Calculations on B2 CoAl (space group Pm-3m) (+1.5% shear strain between [001] and [110]) with HSE06 yield a density of states within about 0.2 eV of the Fermi energy of 0.199 states/eV per atom, a mean Fermi speed of 3.566 10⁵ m/s, an elastic strain energy of 1.331 meV per atom and a σ_shear of 2.569 GPa.
With PBEsol, we obtain for CdIr2Ge2 (space group I4/mmm) a density of states within about 0.2 eV of the Fermi energy of 0.284 states/eV per atom, an elastic constant C11 of 186.3 GPa, an elastic constant C12 of 169.2 GPa, an elastic constant C13 of 113.5 GPa, an elastic constant C33 of 239.8 GPa and an elastic constant C44 of -1.65 GPa.
With vdW-DF3-opt1, we obtain for HfSnS2Te2 (space group P-3m1) a density of states within about 0.2 eV of the Fermi energy of 0.206 states/eV per atom.
Calculations on IrAgSn4 (space group P4/mmm) with HSE06 yield a density of states within about 0.2 eV of the Fermi energy of 0.390 states/eV per atom.
Calculations on Cu3In (space group Pm-3m) with MS2 yield a density of states within about 0.2 eV of the Fermi energy of 0.282 states/eV per atom and a mean Fermi speed of 11.69 10⁵ m/s.
Calculations on Hf4ON (space group Cmmm) with PBEsol yield a density of states within about 0.2 eV of the Fermi energy of 0.392 states/eV per atom, an unscreened plasma energy averaged over polarisation directions of 3.823 eV and a ρ0λ averaged over transport directions of 16.40 10⁻¹⁶ Ω m².
Calculations on ordered Sn0.25Si0.75 (space group Pmma) (uniaxially strained by -3% along [001]) with WC yield a density of states within about 0.2 eV of the Fermi energy of 0.120 states/eV per atom.
With rev-vdW-DF2, we obtain for Pt4Pd3Si (space group I4/mmm) (+1.12% shear, axes [110] and [001]) a density of states within about 0.2 eV of the Fermi energy of 1.015 states/eV per atom.
Calculations on MnAsS4 (space group C2/m) with rVV10 yield a density of states within about 0.2 eV of the Fermi energy of 0.173 states/eV per atom, a DOS spin polarization near EF of 0.35 %, a GH of 24.44 GPa, a modulus of elasticity (Hill average) of 61.50 GPa, a maximum site-projected spin moment of 2.454 Bohr magnetons and a VRH Poisson's ratio of 0.258.
Calculations on Sc2VZn (space group P4/mmm) with HISS (remark: not the ground state; doubtful) yield a density of states within about 0.2 eV of the Fermi energy of 0.507 states/eV per atom and a mean Fermi speed of 4.023 10⁵ m/s.
Calculations on CdSn3Te4 (space group P4/mmm) with r2SCAN+SOC yield a density of states within about 0.2 eV of the Fermi energy of 0.165 states/eV per atom.
With OFR2, we obtain for Ru2Pt (space group P63/mmc) a density of states within about 0.2 eV of the Fermi energy of 1.154 states/eV per atom.
With LDA, we obtain for WPt5 (space group P-62m) a density of states within about 0.2 eV of the Fermi energy of 1.101 states/eV per atom.
With TM, we obtain for FeNi2Cu (space group P4/mmm) a density of states within about 0.2 eV of the Fermi energy of 0.678 states/eV per atom, a mean Fermi speed of 4.177 10⁵ m/s, a DOS spin polarization near EF of -49.93 % and a maximum site-projected spin moment of 2.647 Bohr magnetons.
Calculations on CaHfCu2 (space group P4/mmm) with PBEsol yield a density of states within about 0.2 eV of the Fermi energy of 0.777 states/eV per atom, a mean Fermi speed of 3.258 10⁵ m/s, a GH of 35.84 GPa, a modulus of elasticity (Hill average) of 92.79 GPa, an elastic constant C11 of 111.8 GPa and an elastic constant C12 of 65.06 GPa.
With LDA, we obtain for CrGa2 (space group P6/mmm) a density of states within about 0.2 eV of the Fermi energy of 0.645 states/eV per atom, a mean Fermi speed of 3.545 10⁵ m/s, a DOS spin polarization near EF of 39.31 % and a maximum site-projected spin moment of 2.551 Bohr magnetons.
Calculations on LaNi2Ga (space group R-3m) (in the LaNi2Si lattice) with r2SCAN (remark: doubtful: the average over energy may be far from the value at the Fermi level itself, and can even change the other way) yield a density of states within about 0.2 eV of the Fermi energy of 0.698 states/eV per atom.
With MS-B86bl, we obtain for ScTi3Sb2P2 (space group P3m1) a density of states within about 0.2 eV of the Fermi energy of 0.557 states/eV per atom.
With r2SCAN, we obtain for AuAg4 (space group Immm) a density of states within about 0.2 eV of the Fermi energy of 0.237 states/eV per atom.
Calculations on RuPdP (space group F-43m) with HSE06 yield a density of states within about 0.2 eV of the Fermi energy of 0.306 states/eV per atom and a mean Fermi speed of 9.066 10⁵ m/s.
Calculations on CSi3 (space group P3m1) with TASK yield a density of states within about 0.2 eV of the Fermi energy of 0.153 states/eV per atom and a mean Fermi speed of 4.840 10⁵ m/s.
Calculations on IrCuGaAl (space group Cmme) with r2SCAN yield a density of states within about 0.2 eV of the Fermi energy of 0.082 states/eV per atom.
Calculations on TaTiPd2 (space group P4mm) with r2SCAN+SOC yield a density of states within about 0.2 eV of the Fermi energy of 0.445 states/eV per atom and a mean Fermi speed of 4.210 10⁵ m/s.
Calculations on AgInTe2 (space group R3m) with PBEsol yield a density of states within about 0.2 eV of the Fermi energy of 0.183 states/eV per atom, a mean Fermi speed of 3.592 10⁵ m/s, a GH of 10.58 GPa, a modulus of elasticity (Hill average) of 29.32 GPa, an elastic constant C11 of 62.44 GPa and an elastic constant C12 of 43.37 GPa.
With HSE06, we obtain for ordered In0.5Al0.5P0.25Sb0.75 (space group R3m) (-1% biaxial strain parallel to (0001)) a density of states within about 0.2 eV of the Fermi energy of 0.025 states/eV per atom, an elastic strain energy of 2.099 meV per atom and a direction-averaged in-plane stress σip (positive for tension) of -1.145 GPa.
Calculations on HfNbNi (space group Ima2) with LDA yield a density of states within about 0.2 eV of the Fermi energy of 1.026 states/eV per atom.
With PBEsol, we obtain for Zn2Cu (space group P4/nmm) (in the Ag2Cu lattice) a density of states within about 0.2 eV of the Fermi energy of 0.306 states/eV per atom.
With PBEsol, we obtain for ThSi2-type YSi2 (space group I4_1/amd) a density of states within about 0.2 eV of the Fermi energy of 0.409 states/eV per atom, an unscreened plasma energy averaged over polarisation directions of 5.384 eV, an in-plane Drude plasma frequency of 4.866 eV, a ħω_p,c of 6.292 eV, a ρ0λ averaged over transport directions of 12.28 10⁻¹⁶ Ω m² and a ρλ figure of merit for basal-plane transport of 13.82 10⁻¹⁶ Ω m².
Calculations on SrYIr4 (space group F-43m) with PBEsol yield a density of states within about 0.2 eV of the Fermi energy of 0.930 states/eV per atom, a GH of 69.94 GPa, a modulus of elasticity (Hill average) of 187.1 GPa, an elastic constant C11 of 266.6 GPa, an elastic constant C12 of 155.0 GPa and an elastic constant C44 of 81.36 GPa.
With r2SCAN, we obtain for Sr2NiCuSb2 (space group P-6m2) a density of states within about 0.2 eV of the Fermi energy of 0.543 states/eV per atom.
Calculations on 3R-TaSe2 with LDA (VWN) yield a density of states within about 0.2 eV of the Fermi energy of 0.818 states/eV per atom and a mean Fermi speed of 2.638 10⁵ m/s.
Calculations on Sc2RhZn (space group Fm-3m) with HSE06 yield a density of states within about 0.2 eV of the Fermi energy of 0.466 states/eV per atom, a mean Fermi speed of 6.870 10⁵ m/s, a GH of 42.25 GPa, a modulus of elasticity (Hill average) of 112.5 GPa, an elastic constant C11 of 160.5 GPa and an elastic constant C12 of 86.41 GPa.